First-principles data

fluorinated anatase TiO2(101), with 10.3 F per nm², top Ti atom (originally bonded to 4 O and 2 F) carrying 3 hfac (the surface has 3 F fewer), 1.16 nm² cell; r2SCAN+rVV10 (remark: a state may be metastable; crowded by its periodic images); atomic charge of Ti from Bader analysis 2.41 e; Σq_Bader over the ligands -1.64 e; outward relaxation of the Ti atom 2.62 angstrom; shortest Ti–surface bond length 1.83 angstrom; number of bonds anchoring the titanium atom to the surface that remain 1